Simulation summary

| Formula | Space group | System | observed | Theory | Remark | Result |
|---|---|---|---|---|---|---|
| fcc Ir | Fm-3m | (311) surface, 10.4 Å film | Ir (fcc (A1), Fm-3m): work function = 5.4 eV | r2SCAN+SOC | - | E_vac − EF 5.30 eV |
| hexagonal perovskite BaNiO3 | - | Ir_Ni defect, substituted fraction x = 1/6 | - | GAM | - | calculated max. energy gap near EF 0.281 eV; calculated energy gap between occupied and unoccupied states 0.281 eV |
| MgZr4N5 | I4/m | - | - | MACE-MPA-0 (machine-learned potential) | - | incompressibility 215 GPa |
| MnAl6Si2 | P-62m | (10-10) slab, 5.9 Å thick film | - | HSE06 | doubtful: it includes the strain energy of another functional's geometry | surface energy σ 0.81 J/m2 |
| Mn2CoAl | F-43m | Ag_Mn defect (next to 4 Al and 4 Mn), 25% Ag substitution | - | r2SCAN | - | net μ_spin per cell 13.99 Bohr magnetons; largest local magnetic moment (spin contribution) 3.753 Bohr magnetons |
| NbPd14Al | P4/mmm | O_i (q = 0) defect, 32-atom simulation cell | - | PBEsol | - | mean density of states in a window of roughly ±0.4 eV centred on EF 0.967 states/eV per atom |
| MnFe5Ni4 | P4mm | (110) surface, 3.4 Å film | - | MEAM (force field) | - | surface energy σ 2.06 J/m2 |
| PbZnTe2 | - | V_Pb (q = 0) defect in a sheet, 36-atom simulation cell | - | r2SCAN | - | thickness t measured between outermost atomic centres 5.162 Å; mean radial shift ⟨Δr⟩ of the defect's first neighbours (negative if inward) -0.181 Å; maximum displacement of a host atom from its unrelaxed position 0.280 Å |
| RuB | P-6m2 | Ni_Ru defect, substituted fraction x = 1/18 | - | r2SCAN | - | mean density of states in a window of roughly ±0.4 eV centred on EF 0.328 states/eV per atom |
| Ga2Al3AsSb4 | Cm | (010) slab, 8.6 Å thick film | - | HSE06 | - | calculated direct gap Eg,dir 1.395 eV |
| rock-salt MgSe | - | C_Se defect, substituted fraction x = 1/27 | undoped MgSe (zincblende, F-43m): band gap = 4.0 eV | LDA | - | calculated max. energy gap near EF 1.244 eV; calculated energy gap between occupied and unoccupied states 0.000 eV |
| IrPd3Zn4 | P4/mmm | - | - | SOGGA | - | mean density of states in a window of roughly ±0.4 eV centred on EF 0.292 states/eV per atom |
| Ta2Nb2W7Mo | P3m1 | Zr_Nb defect (14-fold site), substituted fraction x = 1/6 | - | r2SCAN | - | unit cell dimension a 4.541 Å; cell parameter along the c axis 11.11 Å; ⟨d⟩ from the doped site to its 14 NNs 2.989 Å; ΔV/V (per-atom volumes) 0.457 % |
| Ta3As | I-4 | - | - | r2SCAN | - | mean density of states in a window of roughly ±0.4 eV centred on EF 0.543 states/eV per atom |
| Eu2Sn2O7 | Fd-3m | N substituting for O (next to 4 Eu), 1 in 28 | - | r2SCAN | - | mean density of states in a window of roughly ±0.4 eV centred on EF 0.234 states/eV per atom; electron spin polarization in an energy window around EF 99.40 %; net μ_spin per cell 47 Bohr magnetons; largest local magnetic moment (spin contribution) 5.907 Bohr magnetons |
| GeBiSbTe4 | C2/m | - | - | r2SCAN+rVV10 | - | unit cell dimension a 27.95 Å; lattice parameter b 4.298 Å; cell parameter along the c axis 7.458 Å; ρ 6.804 g/cc; mean distance to the closest neighbouring atom 2.988 Å; lattice angle β of the conventional cell 95.22 ° |
| RhPtNi2 | I-4m2 | (100) slab, 7.3 Å thick film | - | r2SCAN | - | total magnetic moment per atom 0.80 μB per atom |
| HfWN | P3m1 | - | - | r2SCAN | - | atomic volume 13.6 Å³/atom |
| high-pressure clinoenstatite (MgSiO3) | - | Bi_Si defect, substituted fraction x = 1/8 | - | SOGGA | doubtful: it includes the strain energy of another functional's geometry | substitution energy E_sub 7.46 eV |
| MnFe2PdNi2 | - | (110) film, roughly 7 angstroms thick, using the ordered phase's crystallographic axes, outermost manganese atoms replaced by platinum | - | r2SCAN | - | E_vac − EF 4.71 eV |
| Be3Zn4Te7 | R3m | - | - | HSE06 | - | calculated max. energy gap near EF 2.595 eV; calculated energy gap between occupied and unoccupied states 2.595 eV |
| Ba2OHI | C2/m | - | - | MACE-MPA-0 (machine-learned potential) | - | incompressibility 27 GPa |
| LaAu2ZnAl | I-4m2 | (100) slab, 6.3 Å thick film | - | PBEsol | - | mean density of states in a window of roughly ±0.2 eV centred on EF 0.766 states/eV per atom |
| Pt3Ge2Si2 | C2/m | (001) slab, 14.9 Å thick film | - | HSE06 | - | mean density of states in a window of roughly ±0.2 eV centred on EF 0.299 states/eV per atom |
| L10 AuCu | P4/mmm | Cd_Au defect, substituted fraction x = 1/16 | - | PBEsol | - | substitution energy E_sub 0.11 eV |
| Mo3Ru2Ni | P-6m2 | (11-20) slab, 6.8 Å thick film | - | r2SCAN | - | surface energy σ 2.67 J/m2 |
| CaFe2SiP | I4mm | - | - | HSE06 | - | mean density of states in a window of roughly ±0.2 eV centred on EF 0.554 states/eV per atom |
| Fe2Pd7 | Fmmm | (010) slab, 11.3 Å thick film | - | r2SCAN | - | mean distance to the closest neighbouring atom 2.617 Å; z_max − z_min of the slab's atomic positions 9.220 Å; shortest interatomic distance d_min 2.594 Å |
| Ni5Ga4Al | P4/mmm | (101) surface, 8.5 Å film | - | r2SCAN | - | E_vac − EF 4.66 eV |
| Sr2MnCu3As4 | P-4m2 | Si_As defect (site 2 of 3), substituted fraction x = 1/16 | - | r2SCAN | not the ground state | substitution energy E_sub 0.55 eV |
| CaNi4Ga6 | P-6m2 | - | - | HSE06 | - | mean density of states in a window of roughly ±0.4 eV centred on EF 0.298 states/eV per atom |
| ScAgGa | P63/mmc | (11-20) slab, 8.9 Å thick film | - | GAM | doubtful: it includes the strain energy of another functional's geometry | surface energy σ 1.14 J/m2 |